Computed values

[HSE06] bixbyite indium oxide, vacancy-Ga pair (V_In–Ga_In), charge 0, spin 1/2, on the In site with 6 O at a mean 2.19 Å and the In site with 6 O at a mean 2.19 Å, about C1 symmetry, nucleus: Ga with 5 O at 1.88 to 2.12 Å, part of the defect, 3.3 Å from the atom with the most spin (remark: the isotropic part lacks core polarization): isotropic ⁶⁹Ga hyperfine coupling a = -1.52 MHz, axial ⁶⁹Ga hyperfine coupling b (A∥ = a + 2b) = 0.30 MHz
[PBEsol on HSE06 geometries] monoclinic gallium oxide, N-C pair (N_O–C_O), charge 0, spin 1/2, on the O site with 3 Ga at a mean 1.87 Å and the O site with 3 Ga at a mean 1.87 Å, about Cs symmetry, nucleus: Ga with 3 O at 1.83 to 1.84 Å and 1 N at 1.97 Å, 2.75 Å from the atom with the most spin, mean of 2 alike (remark: this charge is never the stable one; the isotropic part lacks core polarization): isotropic ⁶⁹Ga hyperfine coupling a = 190 MHz, axial ⁶⁹Ga hyperfine coupling b (A∥ = a + 2b) = 12.7 MHz
[HSE06] gallium nitride, vacancy-Al pair (V_Ga–Al_Ga), charge 0, spin 3/2, about Cs symmetry, nucleus: Ga with 4 N at 1.91 to 1.96 Å, 3.83 Å from the atom with the most spin, mean of 2 alike (remark: the isotropic part lacks core polarization): isotropic ⁶⁹Ga hyperfine coupling a = -30.6 MHz, axial ⁶⁹Ga hyperfine coupling b (A∥ = a + 2b) = 0.36 MHz
[r²SCAN on HSE06 geometries] monoclinic IGZO (No. 10), vacancy-Al pair (V_Zn–Al_Ga), Ga and Zn ordered in rows, charge -1, spin 1/2, about C1 symmetry, nucleus: Ga with 4 O at 1.83 to 1.89 Å, 2.39 Å from the atom with the most spin (remark: this charge is never the stable one; the isotropic part lacks core polarization; in a test radical the isotropic part was over 25% off the all-electron value): isotropic ⁶⁹Ga hyperfine coupling a = -53.2 MHz, axial ⁶⁹Ga hyperfine coupling b (A∥ = a + 2b) = 0.96 MHz
[DD-PBE0 on HSE06 geometries] gallium phosphide, vacancy on the P sublattice (V_P), charge +2, spin 1/2, about C3v symmetry, nucleus: Ga with 4 P at 2.35 to 2.40 Å, 3.66 Å from the atom with the most spin, mean of 6 alike (remark: this charge is never the stable one; the isotropic part lacks core polarization): isotropic ⁶⁹Ga hyperfine coupling a = 23.2 MHz, axial ⁶⁹Ga hyperfine coupling b (A∥ = a + 2b) = 1.45 MHz
[HSE06] gallium arsenide, vacancy on the Ga sublattice (V_Ga), charge 0, spin 3/2, about C3v symmetry, nucleus: Ga with 4 As at 2.45 to 2.46 Å, 6.19 Å from the atom with the most spin, mean of 3 alike (remark: rough, as it's sensitive to the k-mesh; the isotropic part lacks core polarization): isotropic ⁶⁹Ga hyperfine coupling a = 5.72 MHz, axial ⁶⁹Ga hyperfine coupling b (A∥ = a + 2b) = 1.02 MHz
[HSE06] alpha-quartz silica, N-Ga pair (N_O–Ga_Si), charge -1, spin 1/2, about C1 symmetry, nucleus: Ga with 3 O at 1.81 Å and 1 N at 1.87 Å, part of the defect, 1.87 Å from the atom with the most spin (remark: the isotropic part lacks core polarization): isotropic ⁶⁹Ga hyperfine coupling a = -127 MHz, axial ⁶⁹Ga hyperfine coupling b (A∥ = a + 2b) = 3.94 MHz